Ni5Mn (Cmmm, #65) / MEAM (force field) / volume 11.2 Å³ per atom
Zr6N2O (Pnnm, #58), neutral interstitial boron (B_i), relative to the pure elements, supercell of 36 atoms / r²SCAN / formation energy -0.66 eV
YV2Pd9 (P4/mmm), neutral Pd vacancy (site 1 of 4), 24-atom cell / GGA-PBEsol / density of states within about 0.4 eV of the Fermi level 0.802 states/eV per atom / spin polarisation near the Fermi level 63.71 % / net spin moment of the cell 3.708 μB / largest spin moment on one atom 1.048 μB
NiCo4Fe (P3m1, #156) / r²SCAN / density of states within about 0.2 eV of the Fermi level 0.755 states/eV per atom / spin polarisation near the Fermi level -66.22 % / largest spin moment on one atom 2.815 μB